Calculations on a zinc interstitial (Zn$_{i}$) in diamond cubic Si [No. 227] (minimum-energy configuration at every charge state) with HSE06 yield a principal value of the isotropic elastic dipole tensor, P, for q = +2 and E$_F$ = E$_{VBM}$ (positive = expansive) of 6.8 eV.

With r2SCAN, we obtain for a substitutional iridium impurity (Ir$_{W}$) in cubic W [No. 229] (remark: the same calculation in PBEsol missed its lab check) an isotropic elastic dipole (positive for lattice expansion) of -2.7 eV.

With r2SCAN, we obtain for Ti on Mg's site in MgO [Fm-3m] (in its lowest form at each charge) (remark: the supercell may bias an open shell's anisotropy; not checked against measurements) an isotropic elastic dipole in charge state 0 (positive for lattice expansion) of 3.9 eV.

With RPBE, we obtain for cadmium incorporated on the scandium sublattice (Cd$_{Sc}$) in L12 Al$_3$Sc [No. 221] (remark: not checked against measurements) an isotropic elastic dipole (positive for lattice expansion) of 3.8 eV.

Calculations on a substitutional niobium impurity (Nb$_{Au}$) in face-centered cubic Au with RPBE (remark: the same calculation in PBEsol missed its lab check) yield an isotropic elastic dipole (positive for lattice expansion) of -0.1 eV.

With r2SCAN, we obtain for a substitutional ruthenium impurity (Ru$_{Nb}$) in bcc Nb (remark: the same calculation in PBEsol missed its lab check) an isotropic elastic dipole (positive for lattice expansion) of -6.2 eV.

With r2SCAN, we obtain for F on C's site in rock-salt TiC [Fm-3m] (remark: not checked against measurements) an isotropic elastic dipole (positive for lattice expansion) of 4.8 eV.

Calculations on a substitutional magnesium impurity (Mg$_{Co}$) in cubic Co [No. 225] with PBEsol (remark: the same calculation in RPBE missed its lab check) yield an isotropic elastic dipole (positive for lattice expansion) of 7.1 eV.